Simulation summary

[Boltzmann equation in the hybrid HSE06] LiAlGe2Si5As2 in C2/m, No. 12: HSE06 BTE fraction of phonon thermal conductivity arising from intermode tunneling at 300 K = 2.00 %, mean phonon Γ/ω (HSE06, 300 K) = 1.0 %, orientationally averaged κph at T = 300 K from the BTE with HSE06 force constants = 10.73 W/(m K)